Q: What does ωB97M-V//ωB97X-D3(BJ) give for the gas-phase reaction CH3C(O)OH + cyclo[OSiH2OSiH2] → CH3C(O)OSiH2OSiH2OH (second reactant: a molecular model of a siloxane ring of two Si; surface modeled: silica) (remark: not checked against measurements)?
A: The Δ‡H at 298 K (singlet PES, referenced to separated reactants) is -30.6 kJ/mol.

Task: estimate the CCSD(T)//ωB97M-V result for the gas-phase reaction Ru(CH2CHCH2)2(cod) → RuH(CH2CHCH2)(cod) + CH2CCH2 (cod: 1,5-cyclooctadiene) (remark: the same calculation in ωB97M-V missed its lab check on main-group barriers; the saddle lies below the separated products; a bond opens before this saddle, over an unknown barrier).
Answer: enthalpy of activation at 298 K for a single step 141.4 kJ/mol

Q: What does r2SCAN-D4//PBE0-D3(BJ) give for the gas-phase reaction Ni(EtCp)2 → Ni(EtCp)(CH3) + cyclo[C(CH2)CHCHCHCH] (remark: the same calculation in ωB97M-V missed its lab check on main-group barriers; the saddle lies below the separated products; a bond opens before this saddle, over an unknown barrier)?
A: The enthalpy of activation at 298 K for a single step is 246.9 kJ/mol.

Task: estimate the ωB97M-V//ωB97X-D3(BJ) result for the gas-phase protolysis Ga(C2H5)3 + N2H4 → Ga(NH2NH)(C2H5)2 + C2H6 (remark: this method missed its lab check on activation energies).
Answer: Δ‡H at 298 K (singlet PES, referenced to separated reactants) 60.2 kJ/mol

Q: What does optB88-vdW//PBE0-D3(BJ) give for the gas-phase reaction Al(N(CH3)2)2(dmap) → Al(CH3N(CH2)CH2CH(CH3)O)(N(CH3)2) + HN(CH3)2 (dmap: 1-dimethylamino-2-propoxide) (remark: the same calculation in ωB97M-V missed its lab check on main-group barriers; the saddle lies below the separated products)?
A: The enthalpy of activation at 298 K for a single step is 158.3 kJ/mol.

Task: estimate the ωB97M(2)//PBE0-D3(BJ) result for the gas-phase reaction Ru(EtCp)(dmpd) + H2O → Ru(EtCp)(OH) + Hdmpd (dmpd: 2,4-dimethylpentadienyl) (remark: not checked against measurements; the saddle lies below the separated products; the barrier from the reactants' complex may be much higher).
Answer: one-step barrier height in enthalpy at 298 K with respect to the free reactants 96.8 kJ/mol

Q: What does ωB97M-V//ωB97X-D3(BJ) give for the gas-phase ligand exchange MoF6 + SiH3N(CH3)2 → Mo(N(CH3)2)F5 + SiH3F (remark: not checked against measurements)?
A: The Δ‡H at 298 K (singlet PES, referenced to separated reactants) is -5.2 kJ/mol.

Q: What does ωB97M-V//ωB97X-D3(BJ) (ωB97X-V for some structures) give for the ligand redistribution MoCl$_5$(g) + SiH$_2$Cl$_2$(g) → MoHCl$_4$(g) + SiHCl$_3$(g) (remark: not checked against measurements)?
A: The ΔH‡(298 K) relative to separated reactants on the doublet surface is 43.8 kJ/mol.

Task: estimate the r2SCAN-D4//PBE0-D3(BJ) result for the gas-phase reaction AsCl3 + H2O → AsCl2(OH) + HCl (remark: not checked against measurements; the barrier from the reactants' complex may be much higher).
Answer: one-step barrier height in enthalpy at 298 K with respect to the free reactants 47.7 kJ/mol

Task: estimate the ωB97M(2)//PBE0-D3(BJ) result for the gas-phase reaction TaCl5 + H2 → TaHCl4 + HCl (remark: not checked against measurements).
Answer: one-step barrier height in enthalpy at 298 K with respect to the free reactants 116.9 kJ/mol

Q: What does ωB97M-V//PBE0-D3(BJ) give for the gas-phase reaction VCl4 + H2O → VCl3(OH) + HCl (remark: not checked against measurements; the barrier from the reactants' complex may be much higher)?
A: The one-step barrier height in enthalpy at 298 K with respect to the free reactants is 38.7 kJ/mol, the Gibbs free energy of activation at 298 K and 1 bar (one step, relative to separated reactants) is 80 kJ/mol, the Gibbs free energy of activation at 500 K and 1 bar (one step, relative to separated reactants) is 108 kJ/mol and the Gibbs free energy of activation at 700 K and 1 bar (one step, relative to separated reactants) is 136 kJ/mol.

Task: estimate the ωB97M-V//PBE0-D3(BJ) result for the gas-phase reaction Sn(OtBu)2 → Sn(OH)(OtBu) + Me2C=CH2 (remark: not checked against measurements).
Answer: ΔH‡ (298 K), one step 241.9 kJ/mol, Gibbs activation energy of the one-step reaction at 298 K and 1 bar 240 kJ/mol, Gibbs activation energy of the one-step reaction at 500 K and 1 bar 239 kJ/mol and Gibbs activation energy of the one-step reaction at 700 K and 1 bar 238 kJ/mol

Q: What does optB88-vdW//PBE0-D3(BJ) give for the gas-phase reaction AlH2(EtCp) → AlH + EtCpH (EtCpH: 1-ethylcyclopentadiene) (remark: the same calculation in ωB97M-V missed its lab check on main-group barriers; the saddle lies below the separated products; a bond opens before this saddle, over an unknown barrier)?
A: The enthalpy of activation at 298 K for a single step is 173.1 kJ/mol.

Q: What does r2SCAN-D4//ωB97X-D3(BJ) give for the gas-phase reaction HCl + cyclo[NHSiH2NHSiH2] → NH2SiH2NHSiH2Cl (second reactant: a molecular model of a silazane ring of two Si; surface modeled: silicon nitride) (remark: not checked against measurements; a structure keeps a stray imaginary mode)?
A: The Δ‡H at 298 K (singlet PES, referenced to separated reactants) is 14.3 kJ/mol.

Task: estimate the ωB97M-V//PBE0-D3(BJ) result for the gas-phase reaction Al(NMe2)3 → AlH(NMe2)2 + MeN=CH2 (remark: not checked against measurements).
Answer: ΔH‡ (298 K), one step 181.4 kJ/mol, Gibbs activation energy of the one-step reaction at 298 K and 1 bar 177 kJ/mol, Gibbs activation energy of the one-step reaction at 500 K and 1 bar 176 kJ/mol and Gibbs activation energy of the one-step reaction at 700 K and 1 bar 175 kJ/mol

Task: estimate the ωB97M-V//PBE0-D3(BJ) result for the gas-phase reaction S(NEt2)2 → S(NHEt)(NEt2) + C2H4 (remark: not checked against measurements).
Answer: ΔH‡ (298 K), one step 282.3 kJ/mol, Gibbs activation energy of the one-step reaction at 298 K and 1 bar 284 kJ/mol, Gibbs activation energy of the one-step reaction at 500 K and 1 bar 284 kJ/mol and Gibbs activation energy of the one-step reaction at 700 K and 1 bar 283 kJ/mol